{"compound": "boron nitride", "space_group": "Fmm2, No. 42", "system": "ultrathin sheet, 4 monolayers", "method": "DFT-LDA", "remark": "doubtful: this method may have relaxed the cell to another structure than the given one", "cleavage energy [J/m2]": 0.15}
{"compound": "CdMgSSe(11-20) slab", "space_group": "P3m1, No. 156", "system": "8.3 Å thick film", "method": "r2SCAN meta-GGA", "ionization potential [eV]": 6.56}
{"compound": "LiOH", "system": "neutral Li vacancy in a sheet, 24-atom cell", "method": "DFT-LDA", "net spin moment of the cell [μB]": 1, "largest spin moment on one atom [μB]": 0.178}
{"compound": "NbTaV2O8", "space_group": "Pmm2, No. 25", "method": "DFT (PBEsol)", "volume [Å³/atom]": 17.7}